Computed values

Within PET-OMat-S (machine-learned potential), SnHg5S6 in P2/m is found to have a formation energy of -0.06 eV/atom. H8NO2PSi2 in P21/c, No. 14 was studied in r2SCAN+D3(BJ) (remark: doubtful: it relaxed to a cell whose proportions differ from the given one's by over 8%), where its formation energy equals -0.52 eV/atom. Within AM05, C2Sr in P-1, No. 2 (started as P-1 (form 2)) (remark: doubtful: it includes the strain energy of another functional's geometry) is found to have a formation energy of 0.11 eV/atom. Experiment gives C2Sr (I4/mmm) a formation enthalpy of -18 kcal/mol (298 K). Within DFT-PBEsol, Ca2CuGaTe4 in I-42m, No. 121 is found to have a formation energy of -0.69 eV/atom. BiInS3Sb2Te3 in Pm, No. 6 was studied in PET-MAD-S 1.6+D3(BJ) (machine-learned potential), where its formation energy equals -0.34 eV/atom. AlC2RuZr4 in P-6m2, No. 187 was studied in PET-OMat-S (machine-learned potential), where its formation energy equals -0.59 eV/atom. Within SevenNet-l3i5 (machine-learned potential), GeS8Si3 in I-42m, No. 121 (remark: doubtful: it includes the strain energy of another functional's geometry) is found to have a formation energy of -0.49 eV/atom. Within DFT-PBEsol, Fe3In2Si4 in Cmcm is found to have a formation energy of -0.22 eV/atom.